First-principles data

When cubic SrHfO3 (space group Pm-3m, #221) is calculated with GW (G₀W₀@PBE), the computed band gap is 5.5 eV. Experiment gives SrHfO3 (Pm-3m) a band gap of 6.1 eV (cubic perovskite).
We ran GGA-PBE on ordered Mg1.5Cd1.5Sb2 (space group P-42m, #111) and found that its computed band gap is 0.0 eV.